First-principles data

According to DD-PBE0 on HSE06 geometries, a Rh substitutional on Hf in monoclinic HfO₂ (charge 0, spin 1/2, about C1 symmetry, nucleus: Hf with 7 O at 2.04 to 2.25 Å, 3.85 Å from the atom with the most spin) has a net spin on the atom (in its Voronoi cell) of 0.004 electrons.
At the r2SCAN on HSE06 geometries level, Se on Si's site next to interstitial O in diamond cubic Si [Fd-3m] (charge +1, spin 1/2, about Cs symmetry, nucleus: Se with 4 Si at 2.43 to 2.59 Å, part of the defect, 2.59 Å from the atom with the most spin) (remark: probably depends on the cell's size) shows a net spin on the atom (in its Voronoi cell) of 0.021 electrons.
According to HSE06, a Mn substitutional on Hf in ordered Hf₀.₅Zr₀.₅O₂ [Pc] (polar orthorhombic phase, Hf and Zr in alternate (001) planes, charge 0, spin 3/2, about C1 symmetry, nucleus: Hf with 7 O at 2.02 to 2.37 Å, 3.43 Å from the atom with the most spin) has a net spin on the atom (in its Voronoi cell) of 0.002 electrons and a net d spin on the atom (in its PAW sphere) of 0.001 electrons.
According to r2SCAN on HSE06 geometries, P on Si's site next to Ti on Si's site in β-Si3N4 [P63/m] (charge 0, spin 1/2, about C1 symmetry, nucleus: Si with 4 N at 1.68 to 1.76 Å, 2.99 Å from the atom with the most spin) has a net spin on the atom (in its Voronoi cell) of 0.017 electrons.
At the HSE06 level, the complex formed by a Zr substitutional on La and a F substitutional on O in A-type La₂O₃ (charge +1, spin 1/2, on the O site with 6 La at a mean 2.73 Å, about C1 symmetry, nucleus: Zr with 5 O at 2.06 to 2.16 Å, part of the defect and with the most spin) shows a net spin on the atom (in its Voronoi cell) of 0.317 electrons, a net s spin on the atom (in its PAW sphere) of 0.031 electrons, a net p spin on the atom (in its PAW sphere) of 0.002 electrons, a net d spin on the atom (in its PAW sphere) of 0.170 electrons and a net f spin on the atom (in its PAW sphere) of 0.001 electrons.
According to PBEsol on HSE06 geometries, the complex formed by a vanadium substitutional on Si and a B substitutional on C in 4H-CSi (4H polytype, charge -1, spin 1/2, on the quasi-cubic site of C and the quasi-cubic site of Si, about Cs symmetry, nucleus: Si with 4 C at 1.86 to 1.89 Å, 3.11 Å from the atom with the most spin, mean of 2 alike) (remark: a mean over unlike nuclei or directions; sensitive to the k-mesh) has a net spin on the atom (in its Voronoi cell) of 0.012 electrons.
According to r2SCAN on HSE06 geometries, the complex formed by a native O interstitial and a Si substitutional on Zr in monoclinic O₂Zr [P2₁/c] (charge +1, spin 1/2, about C1 symmetry, nucleus: Si with 6 O at 1.73 to 1.87 Å, part of the defect, 1.85 Å from the atom with the most spin) has a net spin on the atom (in its Voronoi cell) of -0.007 electrons.
According to PBEsol on HSE06 geometries, interstitial vanadium (V, which isn't a vacancy) in zinc-blende SiGe [F-43m] (an ordered alloy, charge +1, spin 2, about Td symmetry, nucleus: Si with 4 Ge at 2.38 to 2.46 Å and 1 V at 2.51 Å, 2.51 Å from the atom with the most spin, mean of 4 alike) (remark: the ground state is unsure; not a gapped ground state in this method) has a net spin on the atom (in its Voronoi cell) of 0.099 electrons.
According to DD-PBE0 on HSE06 geometries, a Mn substitutional on Sn in rutile O₂Sn [P4₂/mnm] (charge +1, spin 2, about C2v symmetry, nucleus: Sn with 6 O at 2.02 to 2.25 Å, 3.94 Å from the atom with the most spin, mean of 2 alike) has a net spin on the atom (in its Voronoi cell) of -0.005 electrons.
At the HSE06 level, an interstitial Ir atom in AsGa (charge +2, spin 1/2, about Cs symmetry, nucleus: Ga with 4 As at 2.44 to 2.47 Å, 4.1 Å from the atom with the most spin, mean of 2 alike) shows a net spin on the atom (in its Voronoi cell) of 0.026 electrons, a net s spin on the atom (in its PAW sphere) of 0.005 electrons, a net p spin on the atom (in its PAW sphere) of 0.016 electrons and a net d spin on the atom (in its PAW sphere) of 0.004 electrons.
At the HSE06 level, B on Si's site next to Si on Hf's site in HfSiO4 [I41/amd] (charge -2, spin 1/2, about Cs symmetry, nucleus: Hf with 8 O at 2.10 to 2.32 Å, 3.34 Å from the atom with the most spin, mean of 2 alike) shows a net spin on the atom (in its Voronoi cell) of 0.002 electrons and a net d spin on the atom (in its PAW sphere) of 0.002 electrons.
According to r2SCAN on HSE06 geometries, a Pd substitutional on Al in sapphire (Al₂O₃) (charge -2, spin 1/2, about C1 symmetry, nucleus: Pd with 6 O at 2.07 to 2.43 Å, part of the defect and with the most spin) has a net spin on the atom (in its Voronoi cell) of 0.767 electrons.
At the r2SCAN on HSE06 geometries level, a Ge substitutional on Y in C-type O₃Y₂ (charge 0, spin 1/2, on the Y site with 6 O at a mean 2.28 Å, about C3 symmetry, nucleus: Y with 6 O at 2.24 to 2.35 Å, 3.79 Å from the atom with the most spin, mean of 3 alike) (remark: this charge is never the stable one) shows a net spin on the atom (in its Voronoi cell) of 0.006 electrons.
According to DD-PBE0 on HSE06 geometries, interstitial C in diamond-cubic Ge [Fd-3m] (at the measured lattice, charge +1, spin 1/2, about C2v symmetry, nucleus: Ge with 1 C at 1.86 Å and 2 Ge at 2.39 Å, 1.86 Å from the atom with the most spin) has a net spin on the atom (in its Voronoi cell) of 0.002 electrons.
According to PBEsol on HSE06 geometries, Mg on Al's site next to S on N's site in wurtzite AlN [P63mc] (charge +1, spin 1/2, about Cs symmetry, nucleus: Al with 4 N at 1.87 to 1.90 Å, 1.9 Å from the atom with the most spin, mean of 2 alike) has a net spin on the atom (in its Voronoi cell) of -0.001 electrons.
According to r2SCAN on HSE06 geometries, a Si-vacancy complex in cubic C [Fd3̄m] (charge 0, spin 1, about D3d symmetry, nucleus: C with 3 C at 1.52 to 1.54 Å and 1 Si at 1.99 Å, with the most spin, mean of 6 alike) has a net spin on the atom (in its Voronoi cell) of 0.191 electrons.
According to r2SCAN on HSE06 geometries, the complex formed by a Si substitutional on Ga and a Ca substitutional on Ga in GaN (charge +1, spin 1/2, about C1 symmetry, nucleus: Si with 4 N at 1.73 to 1.80 Å, part of the defect, 5.36 Å from the atom with the most spin) has a net spin on the atom (in its Voronoi cell) of 0.000 electrons.